CdHg3ZnSe5 (space group R3m)
functional: SCAN+rVV10
volume: 27 Å³/atom